Computed values

orthorhombic Ru$_3$Ir (Imm2); DFT-PBEsol; near-Fermi-level density of states (DOS, window half-width ≈ 0.2 eV): 0.786 states/eV per atom; mean Fermi velocity ⟨v$_F$⟩: 6.071 10⁵ m/s
CoCu (P2/m), (001) surface, 12.1 Å film; DFT-PBEsol; near-Fermi-level density of states (DOS, window half-width ≈ 0.2 eV): 0.902 states/eV per atom; spin polarization ratio near the Fermi energy: -63.03 %; largest local magnetic moment (spin contribution): 1.679 μ_B